B at the Σ3 (112)[1-10] symmetric tilt grain boundary in bcc Mo, substituting for Mo 1.4 Å from the boundary plane, one solute atom per 0.73 nm² by DFT (r2SCAN) (remark: this method missed its lab check) -> ΔE_seg from a bulk Mo interstitial site (negative = attractive) -0.23 eV
H at the coincidence interface of Mo(110) with β-Si3N4(0001), one solute atom per 1.05 nm², matched at 15:2 surface cells, rotated by 19.5°, Si3N4 strained by 3.6% and 1.5% by RPBE (remark: not checked against measurements; an idealized interface, with no sites tried inside the Si3N4) -> segregation energy at the most stable site, relative to an interstitial site in bulk Mo (negative = favorable segregation) -1.02 eV
O at the coincidence interface of Mo(110) with N-terminated TiN(111), most stable interstitial site, one solute atom per 0.98 nm², matched at 14:13 surface cells, rotated by 0.8°, TiN strained by 0.2% and -2.7% by DFT (r2SCAN) (remark: not checked against measurements; an idealized interface, with no sites tried inside the TiN) -> ΔE_seg from a bulk Mo interstitial site (negative = attractive) -2.16 eV
B segregant at the Ta-terminated Mo(110)/WC-type TaN(0001) coincidence interface, Mo-site substitutional solute 0.8 Å off the interface plane, 1 solute per 1.05 nm², 15:14 surface-cell ratio, 0.4° in-plane rotation, TaN under 1.4% and -0.7% strain by DFT (r2SCAN) (remark: not checked against measurements; an idealized interface, with no sites tried inside the TaN) -> ΔE_seg from a bulk Mo interstitial site (negative = attractive) -0.46 eV
O at the coincidence interface of Mo(110) with bcc Ta(110), one solute atom per 0.63 nm², matched at 9:8 surface cells, rotated by 19.5°, Ta strained by 1.1% and 1.1% by DFT (PBEsol) (remark: not checked against measurements; an idealized interface, with no sites tried inside the Ta; an atom of the conductor has entered the other material) -> segregation energy at the most stable site, relative to an interstitial site in bulk Mo (negative = favorable segregation) -2.37 eV
hydrogen at the coincidence-lattice interface between the (110) face of Mo and the (0001) face of Ti, area per solute 1.05 nm², surface cell ratio 15:14, relative rotation 0.4°, residual Ti strain 1.4% / -0.6% by RPBE (remark: not checked against measurements; an idealized interface, with no sites tried inside the Ti; the partner has distorted) -> segregation energy at the most stable site, relative to an interstitial site in bulk Mo (negative = favorable segregation) -1.22 eV
boron at the coincidence-lattice interface between Mo(110) and the Si-terminated (111) face of cubic 3C-SiC, A = 0.84 nm² per solute, coincidence lattice of 6:5 surface meshes, azimuthal rotation 19.5°, SiC strained by 2.3% and 0.2% by DFT (PBEsol) (remark: not checked against measurements; an idealized interface, with no sites tried inside the SiC) -> segregation energy at the most stable site, relative to an interstitial site in bulk Mo (negative = favorable segregation) -2.11 eV